Simulation summary

Formula	Case	Theory	Remark	Energy of molecular adsorption, with negative values meaning bound [eV]
amorphous Al$_2$O$_3$ film surface with an areal OH density of 7.2/nm²	iodoethane adsorbed, simulation cell cross-section 1.11 nm²	ωB97M-V//r²SCAN+rVV10	not checked against measurements; one patch of a glass that a learned potential made; the slab has a lower form	-0.71
methylated amorphous SiO2 (a model of SiOCH), with 2.8 Si-CH3 and 1.4 OH per nm²	bis(2,4-dimethylpentadienyl)ruthenium adsorbed on a full inhibitor layer of bis(dimethylamino)dimethylsilane (bound by SiMe2(NMe2)2 + H* → SiC4H12N* + C2H7N; 0.7 per nm²), 1.45 nm² cell	ωB97M-V//r²SCAN+rVV10	not checked against measurements; one patch of a glass that a learned potential made; the slab may have a lower form	-0.83
amorphous HfO$_2$ film surface with an areal OH density of 6.7/nm²	MoO2Cl2 adsorbed on a full inhibitor layer of trimethoxy(propyl)silane (bound by Si(nPr)(OMe)3 + H* → SiC5H13O2* + CH4O; 2.5 per nm²), simulation cell cross-section 1.19 nm²	r²SCAN+rVV10	not checked against measurements; one patch of a glass that a learned potential made	-0.39
bare Pt(111)	tetrakis(dimethylamido)hafnium adsorbed, 1.07 nm² cell	RPBE//r²SCAN+rVV10	not checked against measurements; its electronic state is in doubt	-0.19
bare Mo(110)	MoCl5 adsorbed on a full inhibitor layer of acetone (bound by acetone → C3H5O* + ½ H2; 4.6 per nm²), less one molecule per cell,, 1.54 nm² cell	optB88-vdW//r²SCAN+rVV10	not checked against measurements; the inhibitors move aside, over an unknown barrier	-4.42
clean copper (111) surface	2,2,6,6-tetramethyl-3,5-heptanedione (enol) adsorbed, simulation cell cross-section 1.48 nm²	RPBE//r²SCAN+rVV10	not checked against measurements	0.87
clean ruthenium (0001) surface	tricarbonyl(trimethylenemethane)ruthenium adsorbed on a full inhibitor layer of (dimethylamino)trimethylsilane (bound by SiMe3(NMe2) → SiC5H14N* + ½ H2; 1.9 per nm²), simulation cell cross-section 1.57 nm²	r²SCAN+rVV10	not checked against measurements; it binds more strongly between the inhibitors	-0.13
clean tungsten (110) surface	MoOF4 adsorbed on a full inhibitor layer of (dimethylamino)trimethylsilane (bound by SiMe3(NMe2) → SiC5H14N* + ½ H2; 2.0 per nm²), less one molecule per cell,, simulation cell cross-section 1.48 nm²	r²SCAN+rVV10	not checked against measurements	-4.70
amorphous Si$_3$N$_4$ surface with 4.3 NH$_2$ nm⁻² and 4.3 NH nm⁻²	bis(ethylcyclopentadienyl)ruthenium adsorbed on a full inhibitor layer of trichloro(propyl)silane (bound by Si(nPr)Cl3 + H* → SiC3H7Cl2* + HCl; 2.6 per nm²), less one molecule per cell,, simulation cell cross-section 1.16 nm²	ωB97M-V//r²SCAN+rVV10	not checked against measurements; one patch of a glass that a learned potential made; the slab has a lower form	-0.89
pristine TiN(100)	bis(ethylcyclopentadienyl)ruthenium adsorbed on a full inhibitor layer of chlorotrimethylsilane (bound by SiMe3Cl → SiC3H9* + Cl*; 2.2 per nm²), simulation cell cross-section 1.78 nm²	r²SCAN+rVV10	not checked against measurements	-0.78
OH-covered wurtzite CoO(0001) (5.7 bridging OH/nm²) as a model for the native oxide on Co	tetrakis(dimethylamido)hafnium adsorbed on a full inhibitor layer of butanethiol (bound by BuSH + OH* → C4H9S* + H2O; 5.7 per nm²), less one molecule per cell,, simulation cell cross-section 1.40 nm²	HSE06-D3(BJ)//r²SCAN+rVV10	not checked against measurements	-0.58
amorphous TiO2 with 4.1 OH per nm²	MoCl5 adsorbed on a full inhibitor layer of butanethiol (bound by BuSH + OH* → C4H9S* + H2O; 2.7 per nm²), 1.46 nm² cell	r²SCAN+rVV10	not checked against measurements; one patch of a glass that a learned potential made	-1.62
Cu2O(100) with 5.6 bridging OH per nm² (a model of copper's native oxide)	MoCl5 adsorbed on a full inhibitor layer of aniline (bound by aniline + OH* → C6H6N* + H2O; 4.2 per nm²), 1.43 nm² cell	optB88-vdW//r²SCAN+rVV10	not checked against measurements; the adsorbed precursor is ionized, so this holds only at about one per cell	-0.99
bare C54-TiSi2(001)	tricarbonyl(trimethylenemethane)ruthenium adsorbed on a full inhibitor layer of butanethiol (bound by BuSH → C4H9S* + H*; 5.1 per nm²), 1.57 nm² cell	rev-vdW-DF2//r²SCAN+rVV10	not checked against measurements; the slab has a lower form	-0.33
amorphous Ta$_2$O$_5$ film surface with an areal OH density of 4.7/nm²	tris(acetylacetonato)ruthenium adsorbed, simulation cell cross-section 1.27 nm²	rev-vdW-DF2//r²SCAN+rVV10	not checked against measurements; crowded by its periodic images; one patch of a glass that a learned potential made; the slab has a lower form	-1.67
hydroxylated m-ZrO$_2$($\bar{1}$11) with 4.5 bridging OH/nm²	tricarbonyl(trimethylenemethane)ruthenium adsorbed on a full inhibitor layer of butanal (bound by butanal + H* → C4H9O*; 3.0 per nm²), simulation cell cross-section 1.33 nm²	ωB97M-V//r²SCAN+rVV10	not checked against measurements	-0.67